Computed values

| formula | symmetry | system | method | remark | Ge 2p core-electron binding energy shift (ΔCEBE) relative to the pristine lattice [eV] |
|---|---|---|---|---|---|
| α-quartz GeO2 | P3121 | N_O, charge -1, atom: Ge with 1 N at 1.75 Å and 3 O at 1.79 to 1.80 Å, 1.8 Å from the defect | PBEsol ΔSCF on r2SCAN geometries | such values missed their lab check | -1.63 |